r2SCAN meta-GGA predicts that an O atom (bonded to 2 In and 2 Zn; 3.66 Å from the defect) at interstitial H (charge -1; as a hydroxyl; nearest metals In at 2.6 Å, In at 2.7 Å, In at 2.9 Å, Ga at 3.1 Å and In at 3.3 Å) in underdense amorphous InGaZnO₄ of density 5.53 g/cm³ (remark: such values missed their lab check; a learned potential made the glass; metals trap two of the electrons, and in HSE06 such forms are almost never as stable as charge +1) has a ¹⁷O quadrupole coupling C_Q (eQV_zz/h) of 3.46 MHz and an asymmetry η_Q of the quadrupole coupling tensor of 0.17.